Simulation summary

Within DFT-PBEsol, Si4GeC3 (space group P-43m) (+0.8% (001) biaxial strain) (remark: without LO-TO splitting) is found to have a top zone-centre optical mode of 646 cm-1.